O1-CoO2 (space group P-3m1) by r²SCAN+U+rVV10 -> splitting between the top valence band and the next same-spin band 0.39 eV
Ag2V2O7 (space group C2/m) by r2SCAN -> splitting between the top valence band and the next same-spin band 0.16 eV
Rb2OsF6 (space group P-3m1) by r2SCAN -> splitting between the top valence band and the next same-spin band 0.61 eV
Rb6CrF12 (space group P-1) by r2SCAN -> splitting between the top valence band and the next same-spin band 0.00 eV, energy distance to the opposite-spin VBM 0.15 eV
BaY2CoO5 (space group Pnma) by r²SCAN+U -> splitting between the top valence band and the next same-spin band 0.00 eV
Ba2AgOsO6 (space group I4/m) by r2SCAN -> splitting between the top valence band and the next same-spin band 0.38 eV
Na2MnSi2O6 (space group Pnnm) by r²SCAN+U -> splitting between the top valence band and the next same-spin band 0.25 eV
MnAl2I2Br6 (space group C2/m) by r²SCAN+U+rVV10 -> splitting between the top valence band and the next same-spin band 0.00 eV
RbKFeCl4 (space group P21) by r²SCAN+U+rVV10 -> splitting between the top valence band and the next same-spin band 0.86 eV
BaAgPb2F8 (space group P-1) by r2SCAN -> splitting between the top valence band and the next same-spin band 0.17 eV
YbFeF6 (space group R-3) by r²SCAN+U -> splitting between the top valence band and the next same-spin band 0.00 eV, energy distance to the opposite-spin VBM 1.03 eV
Li2CuF5 (space group C2/c) by r2SCAN -> splitting between the top valence band and the next same-spin band 0.00 eV
CsCr3O8 (space group Pnma) by r²SCAN+U -> splitting between the top valence band and the next same-spin band 0.00 eV
RbPb2PuO6 (space group R3) by r2SCAN -> splitting between the top valence band and the next same-spin band 0.07 eV
LiSr2RuN4 (space group P2_1/m) by r2SCAN -> splitting between the top valence band and the next same-spin band 0.00 eV
MnPuF6 (space group Fm-3m) by r²SCAN+U -> splitting between the top valence band and the next same-spin band 0.51 eV
CaNb(PO4)2 (space group C2/m) by r2SCAN -> splitting between the top valence band and the next same-spin band 2.59 eV
Na3OsO4 (space group P2/c) by r2SCAN -> splitting between the top valence band and the next same-spin band 0.00 eV
RbPaVO4 (space group Imma) by r²SCAN+U -> splitting between the top valence band and the next same-spin band 0.06 eV
ZnCoTe3O8 (space group C2) by r²SCAN+U -> splitting between the top valence band and the next same-spin band 0.02 eV
Rb2LiVI6 (space group C2/m) by r²SCAN+U+rVV10 -> splitting between the top valence band and the next same-spin band 0.03 eV
Na3LiZnRuO6 (space group C2) by r2SCAN -> splitting between the top valence band and the next same-spin band 0.01 eV
Ag2SbO4 (space group P4_122) by r2SCAN -> splitting between the top valence band and the next same-spin band 0.00 eV
Ca6Cr2N6H (space group R-3) by r2SCAN -> splitting between the top valence band and the next same-spin band 0.00 eV